| crystal | space group | case | method | remark | weakest principal silicon-29 hyperfine coupling [MHz] | intermediate-magnitude principal value of the ²⁹Si hyperfine tensor [MHz] | ²⁹Si principal hyperfine coupling constant of largest magnitude [MHz] |
|---|---|---|---|---|---|---|---|
| orthorhombic disilicon dinitride oxide (Si2N2O) | Cmc21 | N-on-O antisite defect next to an O-on-N antisite defect, charge -1, spin 1/2, about C1 symmetry, nucleus: Si with 1 O at 1.61 Å and 2 N at 1.75 Å, with the most spin | HSE06 | this charge is never the stable one; the isotropic part lacks core polarization | -895 | -896 | -1075 |
| 4H-silicon carbide | P63mc | C-on-Si antisite defect next to Ti at the Si position, 4H polytype, charge -1, spin 1/2, on the quasi-cubic site of Si and the quasi-cubic site of Si, about C1 symmetry, nucleus: Si with 4 C at 1.83 to 1.90 Å, 3.03 Å from the atom with the most spin | HSE06 | the isotropic part lacks core polarization | -40.4 | -41.0 | -43.5 |
| tetragonal hafnium orthosilicate (HfSiO4) | I41/amd | F at the O position next to a Si-on-Hf antisite defect, charge +2, spin 1/2, about C1 symmetry, nucleus: Si with 4 O at 1.57 to 1.67 Å, 1.67 Å from the atom with the most spin | HSE06 | the isotropic part lacks core polarization | 26.9 | 28.7 | 29.6 |
| zinc-blende SiGe | F-43m | Ir on Si's site, an ordered alloy, charge 0, spin 1/2, about C3v symmetry, nucleus: Si with 4 Ge at 2.40 Å, 7.93 Å from the atom with the most spin, mean of 3 alike | HSE06 | rough, as it's sensitive to the k-mesh; the isotropic part lacks core polarization | -3.68 | -3.88 | -6.97 |